Computed values

GaZn2LiSe4 (I-42m, No. 121), Sn_Ga, 1 in 4 / DFT-HSE06 / computed largest spacing between adjacent energy levels near the Fermi level: 1.457 eV / computed E_LUMO − E_HOMO: 0.000 eV
In4Rh5Zr (P4/mmm, No. 123), (110) surface, 9.2 Å film / DFT-PBEsol / N(E) within ~0.2 eV of EF: 0.448 states/eV per atom
TiSe3 (P21/m) / HSE06+D3(BJ) / computed largest spacing between adjacent energy levels near the Fermi level: 0.332 eV / computed E_LUMO − E_HOMO: 0.332 eV
Ni3SrSi2 (P6_3/mmc, No. 194), V_Si^0, 36-atom cell / HSE12s / N(E) within ~0.4 eV of EF: 0.368 states/eV per atom
HgZn2MgSeTe3 (Pm, No. 6) / GAM / CBM effective mass: 0.07 m₀
KAs4O6Br (P6/mmm, No. 191), Br_i^0, 36-atom cell, from the pure elements / GAM (remark: doubtful: it includes the strain energy of another functional's geometry) / E_f: 2.4 eV
Rb2N3I (P4/mbm, No. 127), Te_I, 1 in 8 / DFT-PBEsol / net spin magnetization integrated over the cell: 1 Bohr magnetons / largest single-site spin moment (m_max): 0.704 Bohr magnetons
Ga6Te5Se, Ge substituting for Ga (site 2 of 6) in a sheet, 1 in 18 / DFT-r2SCAN (remark: doubtful) / ΔE_sub: 1.5 eV
Ir2NbTiCa (I-4m2, No. 119), Ba_Ca, 1 in 5 / HSE12s / N(E) within ~0.4 eV of EF: 0.542 states/eV per atom
LaSc5Al4 (P4/mmm) / DFT-r2SCAN / N(E) within ~0.4 eV of EF: 0.626 states/eV per atom
Cu2Hf (P6/mmm, No. 191), Ag_Cu, 1 in 24 / DFT-r2SCAN / N(E) within ~0.4 eV of EF: 0.515 states/eV per atom
Ta4Os3Ru (C2) / DFT-r2SCAN / heat of formation: -0.2 eV per atom
V2Se (P4/nmm, No. 129), Br_Se, 1 in 8 / rVV10 / ΔE_sub: 0.6 eV
GaCo2Zr5 (I4/mcm, No. 140), Sn_Ga, 1 in 4 / DFT-PBEsol / N(E) within ~0.4 eV of EF: 1.198 states/eV per atom
RbSO2H (C2/m, No. 12), Ra_Rb (5-fold site), 1 in 8 / optB86b-vdW / net spin magnetization integrated over the cell: 1 Bohr magnetons / largest single-site spin moment (m_max): 0.316 Bohr magnetons
Zn2Cd3Se3S2 (Cm, No. 8) / DFT-PBEsol / CBM effective mass: 0.09 m₀
Ti4As3 (I-43d, No. 220), Sc_Ti, 1 in 16 / DFT-r2SCAN / N(E) within ~0.4 eV of EF: 0.730 states/eV per atom
PtCeBa2O6 (Fm-3m, No. 225), K_Ba, 1 in 6 / DFT-PBEsol / ΔE_sub: 3.5 eV
NiRhCa2Ge2 (P-4m2, No. 115), Pt_Rh, 1 in 4 / DFT-PBEsol / N(E) within ~0.4 eV of EF: 0.759 states/eV per atom
W3V3N4 (P4mm, No. 99), v_N^0 (site 1 of 4), 40-atom cell / DFT-r2SCAN / N(E) within ~0.4 eV of EF: 0.492 states/eV per atom
AuNiPd2 (P4/mmm, No. 123), (110) surface, 7.9 Å film / optB86b-vdW (remark: doubtful: it includes the strain energy of another functional's geometry) / surface energy per unit area: 1.8 J/m2
Mo2V9 (C2/m, No. 12) / rev-vdW-DF2 / N(E) within ~0.4 eV of EF: 1.351 states/eV per atom
orthorhombic perovskite calcium titanium oxide, Ag_Ti, 1 in 8 / DFT-PBEsol / ΔE_sub: 10.9 eV
Al3Ga2CuY3 (P-62m, No. 189), (10-10) surface, 6.0 Å film / DFT-HSE06 / N(E) within ~0.2 eV of EF: 0.635 states/eV per atom
CdZnLa4As8 (I-42m, No. 121) / PET-MAD-S 1.6 (machine-learned potential) (remark: doubtful: the cell and its end members may not have kept one structure) / energy of mixing ΔE_mix (reference states: La2ZnAs4 and La2CdAs4, both in space group P-4m2): 8.507 meV/atom
AlCu2Co2 (I4/mmm, No. 139), (001) surface, 7.1 Å film / DFT-r2SCAN / N(E) within ~0.2 eV of EF: 0.387 states/eV per atom / spin polarisation in the vicinity of the Fermi level: -33.12 % / largest single-site spin moment (m_max): 1.497 Bohr magnetons
olivine-type cobalt(III) phosphate, Ni_Co, 25% Ni / TASK (remark: not the ground state; doubtful) / computed largest spacing between adjacent energy levels near the Fermi level: 0.334 eV
ScHfZnIn (P4mm), (110) surface, 4.5 Å film / DFT-PBEsol / surface energy per unit area: 1.5 J/m2
Ir3Ti2Zr3 (P6_3/mcm, No. 193), Fe_Ir, 8.33% Fe / DFT-PBEsol / N(E) within ~0.4 eV of EF: 0.984 states/eV per atom
monoclinic indium germanate, Cu_Ge, 1 in 6 / MS-B86bl (remark: doubtful: it includes the strain energy of another functional's geometry) / ΔE_sub: 6.2 eV
ZnSiO3 (zinc metasilicate) (Ibam, No. 72), Bi_Si, 1 in 8 / rev-vdW-DF2 (remark: doubtful: it includes the strain energy of another functional's geometry) / ΔE_sub: 7.0 eV
Ni5Fe (P4/mmm, No. 123), (110) surface, 3.5 Å film / DFT-r2SCAN / computed energy gap: 0.0 eV